{"formula": "additional Cl atom in a-Ti35Si22N43", "case": "in one cell, at the highest saddle of the easiest endless path, with nearby atoms Ti 2.37, Ti 2.38, N 2.42, N 2.42, Ti 2.44, N 2.49, Ti 2.55 Å away, without zero-point energy", "xc": "RPBE on rescaled r²SCAN geometries", "remark": "not checked against measurements; a most stable site has a host atom moved to another place, and a lower one may have been missed; for H in metallic glasses such barriers are mostly above the measured ones; a learned potential made the glass", "energy barrier to diffusion E_diff [eV]": 3.28}
{"formula": "additional O atom in a-Ti35Al15N50", "case": "averaged over supercells, no ZPE correction", "xc": "PBEsol on rescaled r²SCAN geometries", "remark": "not checked against measurements; the glass itself settled at a saddle, which makes this unsure; a most stable site has a host atom moved to another place, and a lower one may have been missed; leaves out a cell with no converged saddle; for H in metallic glasses such barriers are mostly above the measured ones; a learned potential made the glass", "energy barrier to diffusion E_diff [eV]": 3.30}
{"formula": "additional O atom in a-Ta50C25N25", "case": "averaged over supercells, no ZPE correction", "xc": "RPBE on rescaled r²SCAN geometries", "remark": "not checked against measurements; a saddle's energy may be too low, if the glass itself settled; a most stable site has a host atom moved to another place, and a lower one may have been missed; for H in metallic glasses such barriers are mostly above the measured ones; a learned potential made the glass", "energy barrier to diffusion E_diff [eV]": 2.24}
{"formula": "additional O atom in a-Ti37Al27C36", "case": "averaged over supercells, no ZPE correction", "xc": "DFT (r2SCAN)", "remark": "not checked against measurements; the glass itself settled at a site, which makes this unsure; a site's energy may be too low, if the glass itself settled; a most stable site has a host atom moved to another place, and a lower one may have been missed; for H in metallic glasses such barriers are mostly above the measured ones; a learned potential made the glass", "energy barrier to diffusion E_diff [eV]": 1.61}
{"formula": "additional O atom in a-Ru70Ta30", "case": "in one cell, at the highest saddle of the easiest endless path, with nearby atoms Ru 1.99, Ru 2.03, Ru 2.04, Ta 2.16, Ta 2.65 Å away, without zero-point energy", "xc": "DFT (r2SCAN)", "remark": "not checked against measurements; a most stable site has a host atom moved to another place, and a lower one may have been missed; for H in metallic glasses such barriers are mostly above the measured ones; a learned potential made the glass", "energy barrier to diffusion E_diff [eV]": 2.18}
{"formula": "additional F atom in a-Mo2C", "case": "in one cell, at the highest saddle of the easiest endless path, with nearby atoms Mo 2.04, Mo 2.06, Mo 2.24, Mo 2.36, Mo 2.49 Å away, without zero-point energy", "xc": "RPBE on rescaled r²SCAN geometries", "remark": "not checked against measurements; a most stable site has a host atom moved to another place, and a lower one may have been missed; an unconverged hop may be higher; for H in metallic glasses such barriers are mostly above the measured ones; a learned potential made the glass", "energy barrier to diffusion E_diff [eV]": 1.78}
{"formula": "additional Cl atom in a-Ti42Si8N50", "case": "in one cell, at the highest saddle of the easiest endless path, with nearby atoms Si 2.16, Ti 2.23, Si 2.37, Ti 2.43, Ti 2.54 Å away, without zero-point energy", "xc": "RPBE on rescaled r²SCAN geometries", "remark": "not checked against measurements; a site's energy may be too low, if the glass itself settled; a most stable site has a host atom moved to another place, and a lower one may have been missed; for H in metallic glasses such barriers are mostly above the measured ones; a learned potential made the glass", "energy barrier to diffusion E_diff [eV]": 3.63}
{"formula": "additional O atom in a-WN", "case": "averaged over supercells, no ZPE correction", "xc": "DFT (r2SCAN)", "remark": "not checked against measurements; the glass itself settled at a site, which makes this unsure; one hop may have a higher saddle; an unconverged hop may be higher; leaves out a cell with no converged saddle; for H in metallic glasses such barriers are mostly above the measured ones; a learned potential made the glass", "energy barrier to diffusion E_diff [eV]": 2.31}
{"formula": "additional O atom in a-Ta4N5", "case": "in one cell, at the highest saddle of the easiest endless path, with nearby atoms Ta 1.99, Ta 2.04, Ta 2.18, Ta 2.34 Å away, without zero-point energy", "xc": "PBEsol on rescaled r²SCAN geometries", "remark": "not checked against measurements; a most stable site has a host atom moved to another place, and a lower one may have been missed; a lower path may have been missed; for H in metallic glasses such barriers are mostly above the measured ones; a learned potential made the glass", "energy barrier to diffusion E_diff [eV]": 3.86}
{"formula": "additional F atom in a-Ta2N", "case": "in one cell, at the highest saddle of the easiest endless path, with nearby atoms Ta 2.08, Ta 2.10, Ta 2.12, N 2.38, Ta 2.54 Å away, without zero-point energy", "xc": "PBEsol on rescaled r²SCAN geometries", "remark": "not checked against measurements; a most stable site has a host atom moved to another place, and a lower one may have been missed; for H in metallic glasses such barriers are mostly above the measured ones; a learned potential made the glass", "energy barrier to diffusion E_diff [eV]": 2.73}
{"formula": "an extra F atom in amorphous Ti35Al15N50", "case": "in one cell, at the highest saddle of the easiest endless path, with nearby atoms Ti 2.00, Al 2.27, N 2.28 Å away, without zero-point energy", "xc": "DFT (r2SCAN)", "remark": "not checked against measurements; a most stable site has a host atom moved to another place, and a lower one may have been missed; for H in metallic glasses such barriers are mostly above the measured ones; a learned potential made the glass", "energy barrier to diffusion E_diff [eV]": 2.46}
{"formula": "an extra C atom in amorphous W2N", "case": "in one cell, at the highest saddle of the easiest endless path, with nearby atoms W 1.92, W 1.99, W 2.01 Å away, without zero-point energy", "xc": "PBEsol on rescaled r²SCAN geometries", "remark": "not checked against measurements; the glass itself settled at a site, which makes this unsure; for H in metallic glasses such barriers are mostly above the measured ones; a learned potential made the glass", "energy barrier to diffusion E_diff [eV]": 2.58}
{"formula": "additional C atom in a-Ti42Si8N50", "case": "in one cell, at the highest saddle of the easiest endless path, with nearby atoms N 1.33, Ti 2.09, Ti 2.15, Ti 2.22 Å away, without zero-point energy", "xc": "PBEsol on rescaled r²SCAN geometries", "remark": "not checked against measurements; a site's energy may be too low, if the glass itself settled; for H in metallic glasses such barriers are mostly above the measured ones; a learned potential made the glass", "energy barrier to diffusion E_diff [eV]": 3.08}
{"formula": "additional Cl atom in a-Ta2N", "case": "in one cell, at the highest saddle of the easiest endless path, with nearby atoms Ta 2.33, Ta 2.45, Ta 2.54, N 2.55, N 2.59, Ta 2.77, Ta 2.79 Å away, without zero-point energy", "xc": "RPBE on rescaled r²SCAN geometries", "remark": "not checked against measurements; the glass itself settled at a site, which makes this unsure; a saddle's energy may be too low, if the glass itself settled; a most stable site has a host atom moved to another place, and a lower one may have been missed; an unconverged hop may be higher; for H in metallic glasses such barriers are mostly above the measured ones; a learned potential made the glass", "energy barrier to diffusion E_diff [eV]": 3.54}
{"formula": "additional O atom in a-W4N", "case": "averaged over supercells, no ZPE correction", "xc": "PBEsol on rescaled r²SCAN geometries", "remark": "not checked against measurements; the glass itself settled at a site, which makes this unsure; a most stable site has a host atom moved to another place, and a lower one may have been missed; for H in metallic glasses such barriers are mostly above the measured ones; a learned potential made the glass", "energy barrier to diffusion E_diff [eV]": 2.14}
{"formula": "additional N atom in a-TaN", "case": "averaged over supercells, no ZPE correction", "xc": "RPBE on rescaled r²SCAN geometries", "remark": "not checked against measurements; the glass itself settled at a site, which makes this unsure; a most stable site has a host atom moved to another place, and a lower one may have been missed; exchange with the host's own atoms wasn't searched, and may be easier; for H in metallic glasses such barriers are mostly above the measured ones; a learned potential made the glass", "energy barrier to diffusion E_diff [eV]": 2.86}